Calculated properties

| crystal | system | method | remark | transition level above valence band of ZnO (+1/0) [eV] | transition level above valence band of ZnO (+1/-1) [eV] |
|---|---|---|---|---|---|
| interstitial H near the interface of amorphous Al2O3 on ZnO(11-20) | host a-Al₂O₃, depth from interface 1: 2.7 Å, bonded neighbors: 1 O at q = +1, 2 Al at q = -1 | TASK | one site in one model; one charge is only metastable; not converged with the cell's size; the same calculation in HSE06 missed its lab check | 5.29 | 2.78 |